Simulation summary

At the HSEsol level, Ni4PdMn [F-43m] shows a largest spin moment on one atom of 4.221 μB.
At the DFT-PBEsol level, Ni12Co5FeMn2 [Pm] shows a density of states within about 0.4 eV of the Fermi level of 1.120 states/eV per atom, a spin polarisation near the Fermi level of -42.62 %, a largest spin moment on one atom of 3.012 μB and an energy of mixing from MnFe3Ni6 and MnCo3Ni6 in the P21/m structure of -1.899 meV/atom.
According to SevenNet-0 (machine-learned potential), TiGeO4 [P21/c] has a volume of 10 Å³ per atom.
At the r2SCAN+SOC level, VTa2NbC4 [R3m] shows a density of states within about 0.2 eV of the Fermi level of 0.381 states/eV per atom.
According to DFT-PBEsol, NiPtSr2O6 [R-3] has a density of states within about 0.4 eV of the Fermi level of 0.677 states/eV per atom.
At the DFT-PBEsol level, Cr(Cu) (4-fold site) in Cu3Ba2O5 [C2/m] (1 in 15) shows a density of states within about 0.4 eV of the Fermi level of 0.379 states/eV per atom, a spin polarisation near the Fermi level of 12.79 %, a net spin moment of the cell of 2.715 μB and a largest spin moment on one atom of 1.856 μB.
At the AM05+U level, Fe(Sc) in perovskite yttrium orthoscandate (25% Fe) shows a net spin moment of the cell of 5 μB and a largest spin moment on one atom of 4.272 μB.
At the r2SCAN+SOC level, Sn(In) in Al4InP3Sb2 [R3m] (1 in 4) shows a calculated widest gap near the Fermi level of 0.257 eV and a calculated gap between filled and empty levels of 0.000 eV.
According to rVV10, 2Ha-tantalum(IV) selenide (remark: doubtful: a reported test of magnetic order or of stability may not show what is said of it) has a density of states within about 0.4 eV of the Fermi level of 0.675 states/eV per atom.
According to DFT-PBEsol, GaRaAs [P3m1] has a lowest optical phonon at the zone centre (negative if imaginary) of 91.17 cm⁻¹.
At the DFT-PBEsol level, Cd(Al) (site 2 of 3) in Al3In2P5 [Cm] (1 in 9) shows a substitution energy of 1.8 eV.
According to DFT-r2SCAN, the (100) surface of Cs2RhF4Cl2 [I4/mmm] (3.5 Å film) has an electron affinity of 5.7 eV.
According to DFT-PBEsol, Pb6S5 [C2/m] has a density of states within about 0.4 eV of the Fermi level of 0.194 states/eV per atom.
According to DFT-PBEsol, Ni(Rh) in Rh3Pu [Pm-3m] (1 in 24) has a density of states within about 0.4 eV of the Fermi level of 2.157 states/eV per atom, a spin polarisation near the Fermi level of 63.88 %, a net spin moment of the cell of 24.77 μB and a largest spin moment on one atom of 3.925 μB.
At the DFT-r2SCAN level, CoAsS (cobalt arsenic sulfide) [Pmn21] shows a density of states within about 0.4 eV of the Fermi level of 0.082 states/eV per atom.
At the rSCAN level, BaPbO2 [Pmc21] (remark: doubtful: it includes the strain energy of another functional's geometry) shows a formation energy of -2.0 eV per atom.